First-principles data

crystal & symmetry & case & functional & remark & result \\
\hline
ZrS$_{2}$Br$_{2}$ & C2/m & free-standing 2D crystal, 2 layers & HSE06+D3 & - & calculated lowest direct bandgap 2.515 eV \\
cobalt phosphoselenide (CoPSe) & Pca2$_{1}$ & (100) surface plane, 11.0 Å film & HSE06 hybrid DFT & - & avg. NN distance r$_{NN}$ 2.231 Å; separation of the film's two opposite outermost atomic planes 9.729 Å; shortest interatomic distance 2.149 Å \\
TiSi$_{3}$O$_{8}$ & P3 & neutral O monovacancy (V$_\text{O}$) (site 4 of 4), 36-atom cell, from the pure elements & MACE-MPA-0 (machine-learned potential) & - & E$_{form}$ 5.80 eV \\
SrPd2GaSi & P4/nmm & neutral Pd vacancy (4-fold site), 40-atom cell, from the pure elements & r2SCAN+SOC & doubtful: it includes the strain energy of another functional's geometry & E$_{form}$ 2.04 eV \\
ScNbCo$_{4}$ & F$\bar{4}$3m & Pt replacing Co (Pt$_\text{Co}$), 1 in 16 & DFT (PBEsol) & - & substitution energy E$_{sub}$ -0.60 eV \\
germanium telluride (GeTe) & - & free-standing 2D crystal & DFT (PBEsol) & - & ionization potential 4.71 eV \\
Ru$_{4}$CuAl$_{5}$(110) surface & P4/m & 9.3 Å film & r2SCAN meta-GGA & - & avg. NN distance r$_{NN}$ 2.511 Å; separation of the film's two opposite outermost atomic planes 8.255 Å; shortest interatomic distance 2.452 Å \\
ZrPd$_{3}$ & I4/mmm & neutral Zr-on-Pd antisite (Zr$_\text{Pd}$) (site 2 of 2), 32-atom cell, Zr-rich & DFT (PBEsol) & - & E$_{form}$ -0.19 eV \\
V$_{3}$N$_{2}$ & R$\bar{3}$c & neutral N self-interstitial (N$_\text{i}$), 40-atom cell & PBEsol+DMFT & - & max. long-lived d moment (PM state) 0.204 μ_B; largest instantaneous d-shell moment m$_{inst}$ 1.779 μ_B \\
In$_{2}$GaAs$_{2}$Sb & P1 & - & HSE06 hybrid DFT & - & calculated width of the largest electronic gap close to E$_{F}$ 0.218 eV; calculated HOMO-LUMO energy gap ΔE$_{HL}$ 0.218 eV \\
Rb$_{2}$CaSn$_{2}$Se$_{4}$(100) surface & C2/m & 7.7 Å film & SevenNet-0 (machine-learned potential) & - & γ$_{surf}$ 0.11 J/m^2 \\
Ta$_{3}$Nb$_{4}$Rh & P4/mmm & - & r2SCAN meta-GGA & - & length of lattice vector a 3.270 Å; cell length c 13.06 Å; D$_{calc}$ 12.10 g/cc; avg. NN distance r$_{NN}$ 2.818 Å; shortest interatomic distance 2.789 Å \\
NiCo2S4 & I41/amd & In substituting for Ni, 1 in 4 & SCAN & - & electronic DOS in a window of about ±0.4 eV centered on the Fermi energy 0.483 states/eV per atom \\
Nb$_{4}$PdPt$_{3}$Ge$_{4}$ & Pm & - & r2SCAN meta-GGA & - & average distance from Pt to its 4 nearest neighbors 2.498 Å; average distance from Pd to its 4 nearest neighbors 2.478 Å \\
Pt$_{3}$AgCu$_{8}$ & C2/m & - & EAM (force field) & - & softest optical mode frequency at q = 0 (negative if unstable) 48.25 cm⁻¹ \\
In$_{5}$N$_{2}$P$_{2}$Sb(100) surface & I$\bar{4}$m2 & 7.8 Å film & r2SCAN meta-GGA & - & WF 4.11 eV \\